First-principles data

SevenNet-0 (machine-learned potential) predicts that ordered Hf$_{0.5}$Zr$_{0.5}$N (P4/mmm) has a volume per atom of 12 Å³ per atom. rigid-ion Morse (force field) predicts that TiSiO4 (I-4) has a volume per atom of 20 Å³ per atom. vdW-DF-cx gives InVAs$_{2}$I$_{2}$ (Cm) a volume per atom of 28 Å³ per atom. PBE predicts that ordered Ta$_{0.5}$Nb$_{0.5}$C (Cm) has a volume per atom of 11 Å³ per atom.